Computed values

Calculations on the reaction of HF with In(OH)2(H2O)–PH2 (model compound for InP) that cleaves the In–P linkage in aqueous solution (1 further explicit water, [etchant] = 1 M, path with the metal binding the incoming group first) with ωB97M-V/SMD//B3LYP-D4 (remark: this method missed its lab check; the metal has fewer neighbors than in many solids, so may react far more easily than its film; the metal may hold too few waters; ωB97M-V's barriers on metals are below measured ones) yield a contribution of the gas-phase electronic energy to Δ‡G at T = 25 °C of 190.2 kJ mol⁻¹, a continuum solvation contribution to the Gibbs energy of activation at 25 °C of -75.3 kJ mol⁻¹, a ZPE contribution to ΔG‡ at 25 °C of -19.2 kJ mol⁻¹, a thermal contribution to the activation enthalpy (excluding zero-point energy) at 25 °C of 1.2 kJ mol⁻¹ and a contribution of the entropy of activation to ΔG‡ at 25 °C (−TΔS‡) of -1.2 kJ mol⁻¹.
With ωB97M-V/SMD//B3LYP-D4, we obtain for Ga-N bond oxidation in an aqueous medium with Br2 as the oxidizing agent (GaN represented by a GaCl2(H2O)-NH2 cluster) (stepwise oxidation mechanism, 3 additional explicit waters, etchant concentration 1 mol/L) (remark: this method missed its lab check; a lower path may exist; rough, as its top isn't a saddle; the metal has fewer neighbors than in many solids, so may react far more easily than its film; the metal may hold too few waters; ωB97M-V's barriers on metals are below measured ones) a contribution of the gas-phase electronic energy to Δ‡G at T = 25 °C of -42.1 kJ mol⁻¹, a continuum solvation contribution to the Gibbs energy of activation at 25 °C of 83.0 kJ mol⁻¹, a ZPE contribution to ΔG‡ at 25 °C of -4.0 kJ mol⁻¹, a thermal contribution to the activation enthalpy (excluding zero-point energy) at 25 °C of 2.8 kJ mol⁻¹ and a contribution of the entropy of activation to ΔG‡ at 25 °C (−TΔS‡) of 47.6 kJ mol⁻¹.